Simulation summary

compound; theory; net Bader charge on the adsorbate [e]; work function change on adsorption (one adsorbate per 1.14 nm²) [eV]; highest harmonic wavenumber of the adsorbate [cm-1]
WH2Cp adsorbed on W(110); rev-vdW-DF2; -0.34; -0.86; 3157